According to DFT-HSE06, Ra$_6$Bi$_2$O$_{11}$ (P1) has a calculated smallest valence-to-conduction band separation at the same k-point of 3.00 eV. At the r2SCAN+U level, Ba$_3$Ti$_4$O$_9$ (C2) shows a calculated smallest valence-to-conduction band separation at the same k-point of 0.90 eV.